Nb3Au2TlC2 [P3m1]
functional: r²SCAN+rVV10
net magnetic moment: 0.00 μB/atom

TiTaAuN [R-3m]
functional: r2SCAN
shear modulus: 73 GPa
Young's modulus: 197 GPa

KGdN2H2(10-14) slab [R-3m]
functional: r2SCAN
surface energy: 0.23 J/m2

Gd2LuYSi2O10 [P-1]
functional: r2SCAN
remark: the magnetic order is undecided
largest atomic moment: 6.86 μB
magnetisation: 0.00 T
lead of parallel spins over the best other order: -1 meV per magnetic atom

AgCu2TaS4 [P-42m]
functional: r2SCAN
net magnetic moment: 0.00 μB/atom

Ge34Sb5 [P-1], (001) surface
functional: r²SCAN+rVV10
surface energy: 0.57 J/m2

Pt4Be [I4/m], (100) surface
functional: r2SCAN
work function: 5.16 eV

Pb3Zr2TiO9 [P3m1]
functional: r2SCAN
density: 7.92 g/cm³
energy above competing phases: 34 meV/atom
cohesive energy: 5.96 eV/atom

YMgWO5 [Pbam]
functional: r2SCAN
computed band gap: 1.69 eV

dolomite CaMg(CO3)2 [R-3]
functional: r²SCAN+U
density: 2.88 g/cm³
energy above competing phases: -6 meV/atom
observed: density 2.87 g/cm³ (dolomite, from specific gravity)

Ba2PF [R-3m]
functional: r2SCAN
formation energy: -2.25 eV/atom

Li3Ga2N3 [P63mc]
functional: HSE06
computed band gap: 2.23 eV

SrScHf2N4(0001) slab [R-3m]
functional: r2SCAN
surface energy: 1.17 J/m2

LaTiClF6 [P4/nmm]
functional: derived from HSE06, and from the study of self-trapping (r²SCAN, with the carrier's self-interaction removed), with any spin-orbit correction
computed band gap, with any spin-orbit shift, less the depth of the self-trapped electron's level: 1.62 eV

Sr3Cu2Ge3 [Cmcm], (021) surface
functional: r2SCAN
surface energy: 0.84 J/m2

CaCuO2 [P4/mmm]
functional: PET-OMat corrected by r²SCAN+U, by classical dynamics
remark: perhaps an upper limit
log10 of O's tracer diffusion coefficient (or its upper limit) at 1200 K with 2% of its sites empty, in dynamics under a potential corrected by DFT: -7.07 cm²/s